DFT results

Crystal & Space group & Theory & States at the Fermi level [per eV per atom] \\
\hline
Cu1 Nb1 Pd1 & I4mm, #107 & r²SCAN & 0.75 \\
Ca7 Mg3 & C2/m, #12 & r²SCAN & 1.15 \\
C2 Mo1 U1 & Pnma, #62 & r²SCAN & 0.61 \\
Al4 Ir1 Pd2 & Cmmm, #65 & r²SCAN & 0.27 \\
Y2NbFeSi2 & P-4m2 & r²SCAN & 0.60 \\
La3CoAg & C2/m & r²SCAN & 0.72 \\
Ca14 Si19 & R-3c, #167 & r²SCAN & 0.22 \\
UPt2Si2 & C2/m & r²SCAN & 0.49 \\